Computed values

Compound & System & Functional & Remark & non-dissociative adsorption energy (negative if bound) [eV] \\
\hline
amorphous SiO$_2$ film surface with an areal OH density of 4.1/nm² & MoCl5 adsorbed on a full inhibitor layer of bis(dimethylamino)dimethylsilane (bound by SiMe2(NMe2)2 + H* → SiC4H12N* + C2H7N; 2.1 per nm²), 1.45 nm² cell & r²SCAN+rVV10 & not checked against measurements; one patch of a glass that a learned potential made; the slab has a lower form & -0.99 \\